crystal, symmetry, method, DOS(E_F) [per eV per atom]
Sr2Rh3, Cmce, r²SCAN, 0.66
Sr2Au5Zn2, P4/mmm, r²SCAN, 0.27
MnFe3Rh4, P4/mmm, r²SCAN, 0.33
Sc8CN3S4, R-3m, r²SCAN, 0.32
CaCu3In2, Cmcm, r²SCAN, 0.41
C14 HoMg2, -, r²SCAN, 0.88
LaZn2GaGe, Imm2, r²SCAN, 0.22
Sr15Ca, P4/mmm, r²SCAN, 0.69
B20 PtGa, -, r²SCAN, 0.21
Sc3GaO, P6_3/mmc, r²SCAN, 0.59
V3Cr2Au, P4/mmm, r²SCAN, 0.79
SrSc5Al3, P6_3/mcm, r²SCAN, 0.84